[r2SCAN+rVV10] cesium tantalum sulfide Cs₄Ta₂S₁₁ (Pca2₁): m*h,b = 6.1 m_e, hole effective mass along [001] = 29 m_e, hole mass along the a-axis = 41 m_e
[DFT (r2SCAN)] NiTi2S4 (Fd-3m): average volume per atom = 17.1 Å³/atom
[r2SCAN+U] CoInGa2O6 (C2/c): largest sphere-integrated spin magnetisation = 3.01 Bohr magnetons
[DFT (r2SCAN)] barium strontium magnesium fluoride Ba₃SrMg₄F₁₆ (Cm): CBM effective mass = 0.56 m_e
[DFT (r2SCAN)] La-Mg-Ru compound LaMgRu (P6̄2m): average volume per atom = 22.0 Å³/atom
[DFT (r2SCAN)] Ti5PdPt2 (P-4m2): shear modulus = 75.1 GPa, modulus of elasticity in tension = 198 GPa, Poisson's ratio σ = 0.32, ρ = 9.79 g/cm3, K = 178 GPa, AU = 0.20
[DFT (r2SCAN)] Nb-V-Rh compound NbV₅Rh₂ (P4̄m2): mean Nb Bader volume = 14.6 Å^3, mean V Bader volume = 11.2 Å^3, mean Rh Bader volume = 20.7 Å^3
[DFT (r2SCAN)] MgPdZn2Ga (Cmcm): volume-specific absorption cross-section σ_abs/V of a small sphere in H₂O (400–700 nm) = 14 μm²/μm³, volume-specific absorption cross-section σ_abs/V of a small sphere in H₂O (700–1350 nm) = 4.2 μm²/μm³
[r2SCAN+rVV10] lanthanum copper iodide La₂Cu₂I (P6̄m2): iodine 5p occupation number per atom = 5.2, I 5p-band center vs. EF (occupied states) = -5.08 eV
[DFT (r2SCAN)] Fe-Rh compound FeRh₅ (Cmmm): elastic constant C11 = 378 GPa, elastic constant C12 = 191 GPa, elastic constant C13 = 200 GPa, elastic constant C22 = 374 GPa, elastic constant C23 = 191 GPa, elastic constant C33 = 379 GPa
[hybrid DFT (HSE06)] MoN2 (P-6m2): theoretical Eg = 1.25 eV
[r2SCAN+rVV10 shifted to the HSE06 gap] Cs4Fe2S5 (P-1): static refractive index n(0) = 2.08, optical permittivity ε_opt = 4.32, refractive index n (λ = 589 nm) = 2.22, optical birefringence (λ → ∞) = 0.191, birefringence (λ = 589 nm) = 0.262, direct absorption onset at α = 1 μm⁻¹ = 2.59 eV
[DFT (r2SCAN)] Ag₃Sc₂GeSe₆ (C2/m): average QTAIM charge of Ag = 0.44 e, average QTAIM charge of Sc = 1.80 e, average QTAIM charge of Ge = 0.83 e, average QTAIM charge of Se = -0.96 e
[DFT (r2SCAN)] zirconium titanium zinc carbide ZrTi₂ZnC (P4/mmm): ΔEf = -0.53 eV/atom
[r2SCAN+rVV10] cesium potassium protactinium sulfide Cs₂KPaS₄ (P2/m): energy above hull (E_hull) = 0.0 meV atom⁻¹, E_coh per atom = 4.41 eV/atom, ρ = 4.32 g/cm3, formation energy with SOC = -1.716 eV/atom
[DFT (r2SCAN)] Pt5Zn6 (Immm): real part of the dielectric function at 633 nm = -10, imaginary permittivity ε″ at 633 nm = 16
[DFT (r2SCAN)] CsCuInP₆O₁₈ (P1̄): spacing between the uppermost valence band and the next one of like spin = 0.87 eV, depth of the opposite-spin valence-band top below the VBM = 0.68 eV
[hybrid DFT (HSE06)] sodium lithium vanadium chloride Na₂LiVCl₆ (R3): theoretical Eg = 2.97 eV
[DFT (r2SCAN)] potassium thorium tungsten oxide K₂ThW₃O₁₂ (R3̄m): average volume per atom = 16.6 Å³/atom
[r2SCAN+rVV10] SrPbSn2Se4 (P2/m): CBM effective mass = 0.15 m_e
[r2SCAN+U] Ni2P5O15 (P2/c): mean Ni Bader volume = 8.6 Å^3, mean P Bader volume = 2.8 Å^3, mean O Bader volume = 15.4 Å^3
[DFT (r2SCAN)] Sr-Mg-Zn compound Sr₃MgZn (Cmcm): volume-specific absorption cross-section σ_abs/V of a small sphere in H₂O (400–700 nm) = 44 μm²/μm³, volume-specific absorption cross-section σ_abs/V of a small sphere in H₂O (700–1350 nm) = 6.7 μm²/μm³
[DFT (r2SCAN)] potassium beryllium manganese sulfide KBeMnS₃ (Cmcm): potassium 3p occupation number per atom = 6.0, DOS-weighted average of E − E_VBM over occupied K 3p states = -13.95 eV, manganese 3d occupation number per atom = 5.2, DOS-weighted average of E − E_VBM over occupied Mn 3d states = -3.17 eV, sulfur 3p occupation number per atom = 4.8, DOS-weighted average of E − E_VBM over occupied S 3p states = -2.89 eV
[DFT (r2SCAN)] Pu2Ir3Al (R-3m): Pu 6d PDOS at EF (states/eV/Pu atom) = 0.30, Pu 5f PDOS at EF (states/eV/Pu atom) = 1.68, Ir 5d PDOS at EF (states/eV/Ir atom) = 0.37, Al 3p PDOS at EF (states/eV/Al atom) = 0.20